{"formula": "Ge at the coincidence interface of Ir(111) with O-terminated α-quartz SiO2(0001)", "case": "most stable interstitial site, one solute atom per 0.83 nm², matched at 13:4 surface cells, rotated by 13.9°, SiO2 strained by -0.4% and -0.4%", "xc": "DFT (r2SCAN)", "remark": "not checked against measurements; an idealized interface, with no sites tried inside the SiO2; the partner has distorted; may depend strongly on the coverage", "ΔE_seg (bulk Ir substitutional reference, negative = exothermic segregation) [eV]": -2.01}
{"formula": "Mg at the Ir Σ3 (111)[1-10] symmetric tilt GB (fcc)", "case": "one solute per 0.77 nm² of boundary area", "xc": "DFT (r2SCAN)", "remark": "this method missed its lab check", "segregation energy at the most stable site, relative to a substitutional site in bulk Ir (negative = favorable segregation) [eV]": -0.19}